{"compound": "W2NbReS8", "system": "sheet", "method": "HSEsol", "ionization energy [eV]": 6.38}
{"compound": "HgMg2", "space_group": "#62", "method": "r²SCAN", "average DOS within approximately ±0.4 eV of the Fermi level [states/eV per atom]": 0.320}
{"compound": "Al8AsP7", "space_group": "P3m1", "method": "GFN1-xTB (tight binding)", "longitudinal acoustic velocity (polycrystalline average) [km/s]": 6.912, "transverse elastic wave velocity in the polycrystal [km/s]": 3.843, "Debye temperature ΘD from the average sound velocity [K]": 458.6}
{"compound": "Al4TaTi (010)", "space_group": "#38", "system": "thickness t = 3.9 Å", "method": "LDA", "mean nearest-neighbour distance [angstrom]": 2.704, "slab thickness d between the centres of the outermost atoms [angstrom]": 2.093, "smallest interatomic separation [angstrom]": 2.606}